DFT results

The etch reaction MnCl2(s) + 2 CNCH3(g) → MnCl2(CNCH3)2(g) of bulk MnCl2 (space group R-3m) was studied in HSE06-D3(BJ)//r2SCAN+rVV10 (remark: only r2SCAN+rVV10 has a lab check's verdict), where its ΔE_overall per atom removed equals 0.68 eV. The reaction Ga-O + HBr → Ga-Br + H-O of one molecule with one Ga-O bond in amorphous Ga2O3 (at one 1.96 Å bond picked for a low transition state, with the attacked Ga bonded to 5 O, and the leaving O to 3 Ga at angles of 95° and 106° to the bond) was studied in r2SCAN+rVV10 (remark: this method missed its lab check on reaction energies; a learned potential made the glass; other bonds change too; the search is unsure in glasses with a metal; the molecule falls apart with no barrier; includes a lasting rearrangement of the glass), where its reaction energy ΔE referenced to the isolated molecule and the bare glass, negative if favorable equals -0.90 eV. Within HSE06 on r2SCAN geometries, an O atom (bonded to 2 Ga and 1 Zn; 1.90 Å from the defect) at interstitial H (charge +1; as a hydroxyl; nearest metals Zn at 2.4 Å, Zn at 2.4 Å, Zn at 2.6 Å, Ga at 2.7 Å and Zn at 2.7 Å) in amorphous GaZnO_x (Ga/Zn = 1/1) (remark: such values missed their lab check; a learned potential made the glass; includes a lasting rearrangement of the glass) is found to have an electric quadrupole coupling constant C_Q of the O-17 nucleus of 4.96 MHz. Within optB86b-vdW on r2SCAN geometries, V on Ti's site in TiSi2 (space group Fddd) (remark: not checked against measurements) is found to have a heat of solution of vanadium (references: bulk V and bulk Ti) of 0.35 eV. Within B3LYP-D4/C-PCM, the second intermediate in the aqueous cleavage of the Zr-O bond of ZrF3-OSi(OH)3 (a cluster model of a silicate of Zr) by H3PO4 (3 further explicit waters, etchant at 1 mol/L, a path on which the metal first binds the new group; at this point: with the bond whole and a new group other than water on the metal) is found to have a r(Zr–O_leaving) of 2.317 Å. An O atom (bonded to 1 In and 2 Ga; 2.87 Å from the defect) at an O vacancy holding one H (charge +1; as H on metal; the missing O was bonded to 2 In and 2 Zn; nearest metals Zn at 2.0 Å, In at 2.1 Å, In at 2.1 Å, Ga at 3.7 Å and Ga at 3.7 Å) in amorphous mixed oxide of indium, gallium and zinc in the atomic proportions 5:1:6 was studied in r2SCAN (remark: such values missed their lab check; a learned potential made the glass; includes a lasting rearrangement of the glass), where its electric quadrupole coupling constant C_Q of the O-17 nucleus equals 4.34 MHz and its quadrupole asymmetry parameter η equals 0.30. The etch step *Ru + *F → RuF(g) (the Ru is an adatom, and takes F from the terrace) on Ru(10-10) + 1.1 F nm⁻² (terrace) (in-plane supercell area: 0.92 nm2) was studied in transition-state theory on rev-vdW-DF2//r2SCAN+rVV10 (remark: not checked against measurements; its electronic state is in doubt; r2SCAN+rVV10's magnetism here may be an artefact; the products lie above the transition state; the saddle may be that of another motion), where its log10[k(25 °C)/s⁻¹] for crossing the barrier equals 9.5, its log10[k(250 °C)/s⁻¹] for crossing the barrier equals 10.8 and its log10[k(600 °C)/s⁻¹] for crossing the barrier equals 11.6. Within r2SCAN on HSE06 geometries, a B substitutional on Ge next to a F interstitial in zinc-blende Si0.5Ge0.5 (space group F-43m, cubic) (an ordered alloy, charge -1, spin 1/2, about Cs symmetry, nucleus: F with 1 Si at 1.65 Å, part of the defect, 2.24 Å from the atom with the most spin) (remark: this charge is never the stable one; probably depends on the cell's size) is found to have an integrated spin magnetization in the atom's Voronoi volume of 0.036 electrons.